Computed values

PET-MAD-S 1.6 (machine-learned potential) run on HfTa3C4 in P-43m finished: mean atomic volume = 14.4 Å³/atom
SevenNet-0 (machine-learned potential) run on KLaSi2O6 in Pmn21 finished: mean atomic volume = 16.5 Å³/atom
PBE+D3(BJ) run on BiSbI6 in R3, rhombohedral finished: mean atomic volume = 41.3 Å³/atom
PBEsol run on intermetallic RuNiAl2 in P4/mmm, tetragonal finished: mean atomic volume = 12.6 Å³/atom